Q: What does optB88-vdW//r²SCAN+rVV10 give for the reaction N-H* + Hf(NMe2)4 → N-Hf(NMe2)3* + HNMe2 (Hf(NMe2)4 = tetrakis(dimethylamido)hafnium) at a full inhibitor layer of butanal (bound by butanal → C4H8O*; 0.9 per nm²) on NH2/NH-terminated amorphous Si3N4 (4.3 NH2/nm², 4.3 NH/nm²) (1.16 nm² cell) (remark: not checked against measurements; its edge-sharing tetrahedra may be unusually reactive; one patch of a glass that a learned potential made; the slab has a lower form)?
A: The saddle-point energy relative to the isolated reactants is -1.00 eV, the Ea from the adsorbed state is 0.28 eV, the transition-state energy difference between the inhibited and uninhibited surfaces (inhibited − uninhibited, each at its best site) is -0.06 eV, the reaction energy from the separated reactants to the adsorbed products is -1.11 eV and the ΔE_rxn (separated reactants → separated products) is -1.08 eV.

Task: estimate the r²SCAN+rVV10 result for the reaction O-H* + MoO2Cl2 → O-MoO2Cl* + HCl at a full inhibitor layer of methanethiol (bound by MeSH + OH* → CH3S* + H2O; 4.5 per nm²) on amorphous Al2O3 with 7.2 OH per nm² (1.11 nm² cell) (remark: not checked against measurements; one patch of a glass that a learned potential made; the slab has a lower form).
Answer: saddle-point energy relative to the isolated reactants 0.27 eV, Ea from the adsorbed state 1.40 eV, reaction energy from the separated reactants to the adsorbed products -0.47 eV and ΔE_rxn (separated reactants → separated products) -0.15 eV

Q: What does r²SCAN+rVV10 give for the reaction NH3(g) → NH2* + H* (dissociative adsorption; NH2 goes to the Ga atom and H to the N atom) at two bonded surface atoms (bare Ga and bare N) on adsorbate-free GaN(10-10) with one Sc incorporated in the top layer at the closest like site not bonded to the reaction center (1.32 nm² cell) (remark: this method missed its lab check on barriers)?
A: The energy of the transition state above the separated reactants is -0.67 eV and the Ea,rev is 2.16 eV.

Q: What does optB88-vdW//r²SCAN+rVV10 give for the reaction O-H* + Ru(C6H6)(chd) → O-Ru(C6H6)(chd·H)* (Ru(C6H6)(chd) = (benzene)(1,3-cyclohexadiene)ruthenium) at a full inhibitor layer of (dimethylamino)trimethylsilane (bound by SiMe3(NMe2) + H* → SiC3H9* + C2H7N; 2.8 per nm²), less one molecule per cell, on amorphous SiO2 with 4.1 OH per nm² (1.45 nm² cell) (remark: not checked against measurements; an unconfirmed saddle; one patch of a glass that a learned potential made; the slab has a lower form)?
A: The saddle-point energy relative to the isolated reactants is 0.46 eV, the Ea from the adsorbed state is 1.37 eV and the transition-state energy difference between the inhibited and uninhibited surfaces (inhibited − uninhibited, each at its best site) is 0.98 eV.

Q: What does optB88-vdW//r²SCAN+rVV10 give for the reaction [C6H6N]* + HfCp2Cl2 → Cl* + [C6H6N]Hf(C5H5)2Cl* (HfCp2Cl2 = dichlorobis(cyclopentadienyl)hafnium) at a full inhibitor layer of aniline (bound by aniline → C6H6N* + ½ H2; 1.9 per nm²) on clean Ru(0001) (1.57 nm² cell) (remark: not checked against measurements)?
A: The saddle-point energy relative to the isolated reactants is -0.71 eV, the Ea from the adsorbed state is 0.34 eV and the reaction energy from the separated reactants to the adsorbed products is -1.32 eV.

Q: What does r²SCAN+rVV10 give for the reaction HfCl4 → HfCl3* + Cl* at a full inhibitor layer of methanethiol (bound by MeSH → CH3S* + ½ H2; 8.1 per nm²), less one molecule per cell, on bare W(110) (1.48 nm² cell) (remark: not checked against measurements; a higher saddle may lie on the way; a lower path may exist; an unconfirmed saddle; other bonds change too; the inhibitors move aside, over an unknown barrier; the reference layer relaxed to a lower form)?
A: The saddle-point energy relative to the isolated reactants is -0.57 eV and the transition-state energy difference between the inhibited and uninhibited surfaces (inhibited − uninhibited, each at its best site) is 2.45 eV.

Task: estimate the optB88-vdW//r²SCAN+rVV10 result for the reaction RuO4 → RuO3* + O* at a full inhibitor layer of HCOOH (bound by HCOOH → CHO2* + ½ H2; 6.7 per nm²) on clean Cu(111) (1.48 nm² cell) (remark: not checked against measurements; a surface atom is drawn up, over an unknown barrier; an unconfirmed saddle; the inhibitors move aside, over an unknown barrier).
Answer: saddle-point energy relative to the isolated reactants -0.07 eV, Ea from the adsorbed state 1.02 eV and transition-state energy difference between the inhibited and uninhibited surfaces (inhibited − uninhibited, each at its best site) 1.82 eV

Task: estimate the rev-vdW-DF2//r²SCAN+rVV10 result for the reaction MoCl5 → MoCl4* + Cl* at a full inhibitor layer of (dimethylamino)trimethylsilane (bound by SiMe3(NMe2) → SiC5H14N* + ½ H2; 2.0 per nm²) on clean Mo(110) (1.54 nm² cell) (remark: not checked against measurements; from a constrained structure, not a true saddle; the inhibitors move aside, over an unknown barrier).
Answer: saddle-point energy relative to the isolated reactants -5.70 eV

Q: What does rev-vdW-DF2//r²SCAN+rVV10 give for the reaction HfCp(NMe2)3 → Hf(C5H5)(NMe2)2* + NMe2* (dissociative adsorption) on bare (-111) surface of monoclinic HfO2 (1.31 nm² cell) (remark: r2SCAN+rVV10 missed its lab check on barriers; a higher saddle may lie on the way; the saddle covers only a later part of the step; the saddle may be that of another motion)?
A: The energy of the transition state above the separated reactants is -1.46 eV and the Ea,rev is 0.81 eV.

Q: What does optB88-vdW//r²SCAN+rVV10 give for the reaction O-H* + Hf(NMe2)4 → O-Hf(NMe2)3* + HNMe2 (Hf(NMe2)4 = tetrakis(dimethylamido)hafnium) at a full inhibitor layer of acetylacetone (enol) (bound by Hacac + OH* → C5H7O2* + H2O; 3.1 per nm²) on a-Ta2O5 slab with 4.7 surface OH per nm² (1.27 nm² cell) (remark: not checked against measurements; from a constrained structure, not a true saddle; one patch of a glass that a learned potential made; the slab has a lower form)?
A: The saddle-point energy relative to the isolated reactants is -0.64 eV and the Ea from the adsorbed state is 0.48 eV.

Task: estimate the r²SCAN on r²SCAN+rVV10 geometries result for the reaction B-N + H2 → B-H + H-N of one molecule with one B-N bond in trigonally bonded (sp²) a-BN (lowest found in a search over such bonds) (remark: barely checked against measurements; the glass is a bond-switching model; probably about 0.2 eV too low, to judge by coupled cluster on molecules; the H passes by way of another atom).
Answer: transition state energy ETS (referenced to the free gas and pristine glass) 0.30 eV

Task: estimate the HSE06-D3(BJ)//r²SCAN+rVV10 result for the reaction Si3H8 → Si2H5* + SiH3* on bare Si(100) in the p(2×2) buckled-dimer reconstruction (1.18 nm² cell) (remark: r2SCAN+rVV10 missed its lab check on barriers; a higher saddle may lie on the way; a lower path may exist).
Answer: saddle-point energy relative to the isolated reactants -1.03 eV and largest barrier from a minimum on the path itself 1.65 eV

Task: estimate the RPBE//r²SCAN+rVV10 result for the reaction NH3(g) → NH2* + H* (dissociative adsorption) at two neighbouring top atoms (bare Si and bare Si) on otherwise hydrogen-covered 4H-SiC(0001) (0.98 nm² cell) (remark: r2SCAN+rVV10 missed its lab check on barriers; a spin crossing wasn't calculated; its electronic state is in doubt).
Answer: energy of the transition state above the separated reactants -1.11 eV

Task: estimate the rev-vdW-DF2//r²SCAN+rVV10 result for the reaction [C6H6N]* + Ru(EtCp)2 → EtCp* + [C6H6N]Ru(EtCp)* (Ru(EtCp)2 = bis(ethylcyclopentadienyl)ruthenium) at a full inhibitor layer of aniline (bound by aniline → C6H6N* + ½ H2; 4.5 per nm²), less one molecule per cell, on TiN (100), bare (1.78 nm² cell) (remark: not checked against measurements; a lower path may exist; from a constrained structure, not a true saddle).
Answer: saddle-point energy relative to the isolated reactants 4.47 eV

Task: estimate the PBE0-D3(BJ) on r²SCAN+rVV10 geometries result for the reaction Se-Se + HF → Se-F + H-Se of one molecule with one Se-Se bond in amorphous phase of GeSe2 (at one 2.31 Å bond picked as typical, with the attacked Se bonded to 1 Se and 1 Ge, and the leaving Se to 1 Se and 1 Ge at an angle of 100° to the bond) (remark: barely checked against measurements; a learned potential made the glass; probably about 0.2 eV too low, to judge by coupled cluster on molecules; the attacked bond doesn't fully break).
Answer: transition state energy ETS (referenced to the free gas and pristine glass) 2.06 eV and activation barrier ΔE‡ referenced to the molecule's most stable precursor state at the bond 2.41 eV

Q: What does PBE0-D3(BJ) on r²SCAN+rVV10 geometries give for the reaction Si-O + HCl → Si-Cl + H-O of one molecule with one Si-O bond in amorphous phase of Si2N2O (at one 1.6 Å bond picked as typical, with the attacked Si bonded to 3 O and 1 N, and the leaving O to 2 Si at an angle of 145° to the bond) (remark: barely checked against measurements; a learned potential made the glass; other bonds change too; probably about 0.2 eV too low, to judge by coupled cluster on molecules; the attacked bond doesn't fully break)?
A: The transition state energy ETS (referenced to the free gas and pristine glass) is 3.02 eV and the activation barrier ΔE‡ referenced to the molecule's most stable precursor state at the bond is 1.21 eV.